Calculated properties

We ran ωB97M-V/SMD//B3LYP-D4 on the second transition state (TS2) on the pathway in which OH⁻ attacks AlCl2(H2O)-SbH2 (a cluster representing AlSb) in water and breaks its Al–Sb bond (3 further explicit waters, etchant at 1 mol/L, hydrolysis; at this point: H transfer) and found that its intrinsic atomic orbital charge on the central Al is 1.24 e and its intrinsic atomic orbital charge on the leaving Sb is -0.23 e.